{"compound": "Ti3Ta3Al2C4", "space_group": "P-3m1", "system": "+1.2% equibiaxial strain in (0001)", "method": "GGA-PBE", "density of electronic states g(E) within roughly 0.4 eV on either side of the Fermi level [states/eV per atom]": 0.305, "energy difference ΔE with respect to the unstrained lattice [meV/atom]": 4.708, "average in-plane stress (tensile positive) [GPa]": 4.874}
{"compound": "Pb11Bi", "space_group": "Pmm2", "method": "GGA-PBEsol", "remark": "doubtful", "density of electronic states g(E) within roughly 0.4 eV on either side of the Fermi level [states/eV per atom]": 0.464}
{"compound": "T2-Mo5B2Si", "system": "-2.4% equibiaxial strain in (001)", "method": "r2SCAN+SOC", "density of electronic states g(E) within roughly 0.4 eV on either side of the Fermi level [states/eV per atom]": 0.564}
{"compound": "WMoN2", "space_group": "Cc", "method": "TPSS", "density of electronic states g(E) within roughly 0.4 eV on either side of the Fermi level [states/eV per atom]": 0.347}
{"compound": "AgCo2CuAl2", "space_group": "P-4m2", "system": "in the IrCo2CuAl2 lattice", "method": "GGA-PBEsol", "density of electronic states g(E) within roughly 0.4 eV on either side of the Fermi level [states/eV per atom]": 0.978, "spin polarisation near the Fermi level [%]": -58.71, "maximum site-projected spin moment [μB]": 1.591}
{"compound": "TaNbCo4", "space_group": "P-6m2", "system": "+2.4% equibiaxial strain in (0001)", "method": "GGA-PBEsol", "density of electronic states g(E) within roughly 0.4 eV on either side of the Fermi level [states/eV per atom]": 1.390, "spin polarisation near the Fermi level [%]": -11.20, "energy difference ΔE with respect to the unstrained lattice [meV/atom]": 16.71, "average in-plane stress (tensile positive) [GPa]": 9.823}
{"compound": "SnSi5C3Ge3", "space_group": "Pm", "method": "GGA-PBE", "density of electronic states g(E) within roughly 0.4 eV on either side of the Fermi level [states/eV per atom]": 0.221}
{"compound": "Sr3CdFe2O6", "space_group": "C2/m", "method": "GGA-PBE", "density of electronic states g(E) within roughly 0.4 eV on either side of the Fermi level [states/eV per atom]": 0.332, "spin polarisation near the Fermi level [%]": -53.94, "maximum site-projected spin moment [μB]": 2.994}
{"compound": "NiMn", "space_group": "Amm2", "system": "at 5 GPa", "method": "r2SCAN+rVV10", "density of electronic states g(E) within roughly 0.4 eV on either side of the Fermi level [states/eV per atom]": 0.905, "maximum site-projected spin moment [μB]": 3.105}
{"compound": "Th2AlH4", "space_group": "I4/mcm", "method": "r²SCAN", "density of electronic states g(E) within roughly 0.4 eV on either side of the Fermi level [states/eV per atom]": 0.252, "G_Hill [GPa]": 68.07, "E_VRH [GPa]": 166.8, "C11 [GPa]": 182.7, "C12 [GPa]": 60.61, "C13 [GPa]": 51.96}
{"compound": "Sn5CdO6", "space_group": "Pm", "method": "PBE+D3(BJ)", "density of electronic states g(E) within roughly 0.4 eV on either side of the Fermi level [states/eV per atom]": 0.101}
{"compound": "Au2CuSn3", "space_group": "Cm", "system": "-3% equibiaxial strain in (010)", "method": "GGA-PBEsol", "density of electronic states g(E) within roughly 0.4 eV on either side of the Fermi level [states/eV per atom]": 0.358, "energy difference ΔE with respect to the unstrained lattice [meV/atom]": 15.68, "average in-plane stress (tensile positive) [GPa]": -4.174}
{"compound": "NbWMo2S8", "space_group": "Imm2", "system": "+3% (010) biaxial strain, out-of-plane dimension fixed", "method": "PBE+D3(BJ)", "density of electronic states g(E) within roughly 0.4 eV on either side of the Fermi level [states/eV per atom]": 0.223, "energy difference ΔE with respect to the unstrained lattice [meV/atom]": 25.05, "average in-plane stress (tensile positive) [GPa]": 7.415}
{"compound": "HfZr3Ti2N6", "space_group": "Amm2", "system": "-1.5% biaxial strain in the (001) plane", "method": "r²SCAN", "density of electronic states g(E) within roughly 0.4 eV on either side of the Fermi level [states/eV per atom]": 0.341, "energy difference ΔE with respect to the unstrained lattice [meV/atom]": 10.90, "average in-plane stress (tensile positive) [GPa]": -10.34}
{"compound": "Ta3Ru2Rh2Co5", "space_group": "Pmm2", "system": "+3% equibiaxial strain in (001)", "method": "r2SCAN+rVV10", "density of electronic states g(E) within roughly 0.4 eV on either side of the Fermi level [states/eV per atom]": 0.920}
{"compound": "NbW3Se6Te2", "space_group": "Pm", "system": "+0.8% strain applied along the [010] axis", "method": "PBE+D3(BJ)", "remark": "doubtful", "density of electronic states g(E) within roughly 0.4 eV on either side of the Fermi level [states/eV per atom]": 0.278}